Simulation summary

| crystal | symmetry | system | functional | nearest-neighbor Ta-S distance (charge state +2) [Å] | displacement of Ta from the lattice site in charge state +2 [Å] | nearest-neighbor Ta-S distance (charge state +1) [Å] | displacement of Ta from the lattice site in charge state +1 [Å] | nearest-neighbor Ta-S distance (charge state -1) [Å] | displacement of Ta from the lattice site in charge state -1 [Å] |
|---|---|---|---|---|---|---|---|---|---|
| stibnite Sb₂S₃ | Pnma | Ta substituting for Sb (Ta_Sb), on the 4c site with 5 S neighbours at a mean 2.70 Å | DD-RSH-CAM | 2.33 | 0.25 | 2.43 | 0.23 | 2.36 | 0.26 |